First-principles data

1. Bi1 Lu1 O6 Sr2 [Fm-3m]: r2SCAN+D3(BJ) (remark: doubtful) hole mass (harmonic mean over directions) 0.922 m_e